Calculated properties

Task: estimate the DFT-r2SCAN result for In$_2$O$_3$ (cubic, Ia-3) with a substitutional Mo content of 9.5×10²⁰/cm³ (3.12% of In lattice sites) (neutral dopants in a periodic cell, adjacent to 6 O, pure-host r2SCAN lattice, point group -3 at the site) (remark: the same calculation in HSE06 missed its lab check; another form is close in energy, and other methods may prefer it; dopant states pin the Fermi level, so the carrier count is an estimate).
Answer: spin-orbit correction to the optical effective mass m*$_{opt}$ in a rigid-band model of the pristine host at equal electron density 0.0 %